First-principles data

## InGaZnO4 in a low-density amorphous state at 5.53 g/cm³, Zn atom (bonded to 4 O at 1.84 to 2.15 Å), defect-free, melt-quenched sample 3
HSE06 on r2SCAN geometries results
remark: such values missed their lab check; a learned potential made the glass
C_Q(⁶⁷Zn): -38.1 MHz